Calculated properties

At the r2SCAN+rVV10 level, Ce-doped polar orthorhombic ZrO2 (Pca2₁) with Ce on 12.5% of cation sites (clamped to the polar phase's (111) plane at +2% biaxial strain, in its own lowest orientation, one quasi-random Zr28Ce4O64 cell) shows a Ce effective coordination number of 6.7, a d_mean(Ce), bond length of 2.284 Å, a Zr effective coordination number of 6.6, a d_mean(Zr), bond length of 2.157 Å, an O effective coordination number of 3.3 and a d_mean(O), bond length of 2.169 Å.